DFT results

compound, space group, case, method, remark, formation energy per atom [eV atom⁻¹]
BiSbN2F2, C2/c, "2D sheet, 1 layer", DFT-LDA, doubtful: it includes the strain energy of another functional's geometry, -0.90
InGaPSb, Cm, -, WC, -, -0.14